DFT results

1. amorphous Sn66Si27Zn7 oxide: r²SCAN with HSE06's shift (remark: a learned potential made the glass) computed Tauc gap energy E$_T$ 2.980 eV, n (λ = 633 nm) 1.881
2. a-SiO$_x$N$_y$ (O:N = 15:85): r²SCAN+rVV10 (remark: a learned potential made the glass) density ρ 3.00 g/cm^3
3. a-O$_{0.6667}$Hf$_{0.3333}$, point defect $\mathrm{B_{i}}$, ⟨…⟩ over sites: HSE06 (remark: this method missed its lab check; a learned potential made the glass; only 2 of 6 sites gave a value) vertical level position in the gap measured from E$_V$, charge change +2 to +1 4.86 eV, vertical transition level (+2 → +1), depth below the conduction band minimum 0.88 eV
4. amorphous Si66Al14Ti12B8 oxide: r²SCAN+rVV10 (remark: a learned potential made the glass; this method failed its lab check; its conductivities tend to be low) thermal conductivity at 100 K from Allen-Feldman theory 0.441 W/m·K, thermal conductivity at 150 K from Allen-Feldman theory 0.613 W/m·K, thermal conductivity at 200 K from Allen-Feldman theory 0.732 W/m·K, thermal conductivity at 250 K from Allen-Feldman theory 0.819 W/m·K, thermal conductivity at 400 K from Allen-Feldman theory 0.975 W/m·K, thermal conductivity at 500 K from Allen-Feldman theory 1.03 W/m·K
5. a-La$_{0.41}$Zr$_{0.3}$Ta$_{0.29}$O$_{1.94}$: r²SCAN+rVV10 (remark: a learned potential made the glass) Cahill-Pohl minimum thermal conductivity at 300 K 0.84 W/m·K, Cahill-Pohl minimum thermal conductivity at high temperature 0.92 W/m·K, longitudinal sound velocity 4.74 km/s, transverse sound velocity 2.43 km/s
6. a-Ge$_{0.55}$Si$_{0.45}$O$_2$: r2SCAN (remark: a learned potential made the glass) low-frequency dielectric constant 4.645
7. a-SiAlO$_x$N$_y$ (Si:Al = 91:9, O:N = 27:73): r²SCAN+rVV10 (remark: a learned potential made the glass) electronic dielectric constant 3.71, ε$_s$ 7.70
8. amorphous Ge30Ag19Te51: r²SCAN+rVV10 (remark: a learned potential made the glass) density ρ 6.20 g/cm^3